{"compound": "isolated Ir atom on suspended defect-free single-layer h-BN, strained 2% biaxially in tension", "method": "RPBE on r2SCAN+rVV10 geometries", "remark": "not checked against measurements; assumes that the spin changes freely", "through-sheet diffusion barrier from where the atom lands [eV]": 4.09}
{"compound": "the reaction NH2* → NH* + H* on Rh(111)", "method": "optB88-vdW//rev-vdW-DF2", "remark": "the same calculation in rev-vdW-DF2 missed its lab check", "activation energy from the adsorbed reactant [eV]": 0.98}
{"compound": "polar orthorhombic (Pca21) HfO2 with Si on 3.12% of the cation sites and uncompensated vacancies on 3.12% of the O sites", "system": "stress-free, one quasi-random Hf31SiO62 cell", "method": "DFT (PBEsol)", "remark": "not checked against measurements", "mean static dielectric constant at fixed strain": 22.7, "direction-averaged optical permittivity": 5.57, "clamped static relative permittivity along a (long axis)": 20.3, "static relative permittivity εr along the b axis at constant strain": 25.0, "clamped static relative permittivity along the polar axis c": 22.9}
{"compound": "cleavage of SiCl3N(CH3)2* into N(CH3)2* and SiCl3* on IrSi(011) terminated by Si (axis convention b < a < c)", "method": "r2SCAN+rVV10//rev-vdW-DF2", "remark": "the same calculation in rev-vdW-DF2 missed its lab check; only an estimate, as no saddle converged; further bonds break past the saddle", "activation energy from the adsorbed reactant [eV]": 0.42, "saddle-point energy with respect to the gaseous reactant [eV]": -0.88}
{"compound": "PtCl(CO)2 + SiH3Cl abstraction channel of the gas-phase PtCl2(CO)2 + SiH3 reaction", "method": "r2SCAN-D4//ωB97X-D3(BJ)", "remark": "the same calculation in ωB97M-V missed its lab check on transition metals' reaction enthalpies; strong spin-orbit coupling is left out", "enthalpy of reaction at 298 K [kJ mol⁻¹]": -119.8}
{"compound": "single gas-phase pair of neutral B and Re atoms", "system": "lowest state found, classical two-body scattering using the repulsive portion of V(R), COM collision energy", "method": "scalar-relativistic CCSD(T)", "remark": "not checked against measurements", "diffusion cross-section Q⁽¹⁾ at E = 100 eV [Å²]": 2.53, "diffusion cross-section Q⁽¹⁾ at E = 300 eV [Å²]": 1.48, "diffusion cross-section Q⁽¹⁾ at E = 1000 eV [Å²]": 0.716, "diffusion cross-section Q⁽¹⁾ at E = 3000 eV [Å²]": 0.327}
{"compound": "IGZO", "space_group": "P2/m", "system": "Zn_Ga–Zn_Ga complex, Ga and Zn ordered in rows, charge 0, spin 1, about C2h symmetry, nucleus: O with 1 Zn at 1.93 Å and 3 In at 2.17 to 2.20 Å, 2.92 Å from the atom with the most spin, mean of 2 alike", "method": "hybrid DFT (HSE06)", "¹⁷O isotropic hyperfine coupling constant [MHz]": -3.45, "¹⁷O anisotropic hfi parameter (A∥ − a)/2 [MHz]": -3.49, "¹⁷O NQCC [MHz]": -1.00, "asymmetry of the EFG tensor": 0.39, "integrated spin magnetization in the atom's Voronoi volume [electrons]": 0.041, "s-projected spin magnetization within the atom's PAW sphere [electrons]": 0.001}
{"compound": "monoclinic ZrO2", "space_group": "P21/c", "system": "Ge on Zr's site next to interstitial O, charge +2, on the O site with 3 Zr at 2.05 to 2.16 Å, atom: Ge with 5 O at 1.81 to 2.00 Å, part of the defect", "method": "DFT (r2SCAN)", "ground-state Bader charge of Ge [e]": 2.46}